Computed values

We ran LAK on r²SCAN geometries on a Ga atom (bonded to 4 O; 3.99 Å from the defect) at interstitial H (charge +1; as a hydroxyl; nearest metals Zn at 2.4 Å, Zn at 2.5 Å, In at 2.6 Å, Ga at 2.9 Å and In at 3.0 Å) in a-InGaZnO4 (cooling rate 3 K/ps) (remark: such values missed their lab check; a learned potential made the glass; includes a lasting rearrangement of the glass) and found that its quadrupole interaction constant C_Q of the ⁷¹Ga nucleus is 14.7 MHz.